Task: estimate the transition-state theory on r2SCAN+rVV10 result for the reaction SiCl4 → SiCl3* + Cl* (dissociative adsorption) on Co(0001) clean surface (0.84 nm² cell) (remark: this method missed its lab check on barriers).
Answer: common logarithm of the rate constant in s⁻¹ for the adsorbed reactant to cross the barrier at 300 °C 8.9 and common logarithm of the rate constant in s⁻¹ for the adsorbed reactant to cross the barrier at 400 °C 9.4

Task: estimate the harmonic transition-state theory on RPBE//rev-vdW-DF2 result for dissociation of adsorbed Si2Cl6 into 2 adsorbed SiCl3 on the Si-terminated NbSi2(10-12) surface precovered with 7.8 Cl per nm² (1.53 nm² cell) (remark: the surface itself rearranges; counts from the reactant's rearranged layer; the top may be too high, as its layer is in a higher form than the reactant's; only an estimate, as no saddle converged; may be too fast, as any rise to the separated fragments isn't counted).
Answer: base-10 logarithm of the reaction probability per incident gas molecule at 300 °C, if not blocked by the layer -55.9

Q: What does rev-vdW-DF2//r2SCAN+rVV10 give for the removal of one surface atom as SiF4(g) on F-bearing a-SiO2 + 4.1 HF(ads)/nm² in a rearranged geometry (1.45 nm² cell) (remark: not checked against measurements; a rebuilt layer, which a real surface needn't reach; an upper bound; one patch of a glass that a learned potential made)?
A: The ΔE_removal at the most favorable site found, with any ligands drawn from the surface is 1.74 eV.

Q: What does TASK give for N on Si's site near the interface of nitrided SiO2 on Si(001) (7.6 Å into the Si from interface 1) (remark: one site in one model; shallow levels aren't counted)?
A: The energetically favored charge state with EF at the VBM of silicon is 1 e and the thermodynamically stable charge state for EF at the Si CBM is -1 e.